orthorhombic Ag6AuMg5 [Immm]; r2SCAN meta-GGA; colour parameter L*: 85; CIE a*: 7; CIELAB b* (+ yellow, − blue): -5; colour coordinate C* (CIELAB): 8